Simulation summary

| Formula | Space group | Case | Method | Remark | Result |
|---|---|---|---|---|---|
| Li2CdSb | - | (110) film, about 7 Å thick, with Mg for the outermost Cd | PBEsol | - | mean nearest-neighbour distance 2.847 Å; thickness between the outermost atoms 4.813 Å; distance from a substituted site to the nearest host atom in the film 2.934 Å |
| HfCdF₆ | - | (001) thin film, with a thickness of about 8 Å | HSE06 | - | electron affinity χ 3.9 eV |
| In₆NPSb₄ | Pmm2, no. 25 | neutral vacant In site (VIn) (next to 1 N), 24-atom supercell | r²SCAN | - | DOS near EF (about ±0.4 eV) 0.355 states/eV per atom |
| Zn₅AuNi₆ | P2/m, no. 10 | - | BEEF-vdW | doubtful: it includes the strain energy of another functional's geometry | formation enthalpy -0.2 eV atom⁻¹ |